Task: estimate the r2SCAN result for the (010) surface of W2Si in Fddd (8.4 Å film).
Answer: mean distance to the nearest neighbour 2.501 Å, distance between the film's outermost nuclei 7.038 Å and shortest distance between two atoms 2.465 Å

Task: estimate the r2SCAN result for the Sc4HfAl2 (10-11) surface in No. 166 (8.2 Å film).
Answer: mean distance to the nearest neighbour 2.790 Å, distance between the film's outermost nuclei 7.584 Å and shortest distance between two atoms 2.678 Å

Q: What does PBEsol give for a (001) film of MgTaGe (about 14 Å thick (on the ordered crystal's own axes), with Al for the outermost Mg)?
A: The mean distance to the nearest neighbour is 2.749 Å, the height between the outermost atoms is 11.26 Å and the distance from a replaced site to the nearest atom of the rest of the film is 2.806 Å.

Q: What does r2SCAN give for the Ti2Mo6Al (001) surface in No. 12 (9.6 Å film)?
A: The mean distance to the nearest neighbour is 2.593 Å, the distance between the film's outermost nuclei is 8.747 Å and the shortest distance between two atoms is 2.490 Å.

Task: estimate the r2SCAN result for the (11-20) surface of La3Pd2Ag in R-3c (11.5 Å film).
Answer: mean distance to the nearest neighbour 2.850 Å, distance between the film's outermost nuclei 10.24 Å and shortest distance between two atoms 2.743 Å

Task: estimate the HSE06 result for the CdGeN2 (110) surface in No. 122 (3.5 Å film).
Answer: mean distance to the nearest neighbour 1.839 Å, distance between the film's outermost nuclei 2.298 Å and shortest distance between two atoms 1.733 Å

Task: estimate the HSE06 result for the (100) surface of zircon-type LuVO4 in I41/amd (3.5 Å film).
Answer: mean distance to the nearest neighbour 1.786 Å, distance between the film's outermost nuclei 2.493 Å and shortest distance between two atoms 1.676 Å

Q: What does r2SCAN give for the (100) surface of Mg2Pd3As2 in C2/m (9.5 Å film)?
A: The mean distance to the nearest neighbour is 2.589 Å, the distance between the film's outermost nuclei is 8.062 Å and the shortest distance between two atoms is 2.470 Å.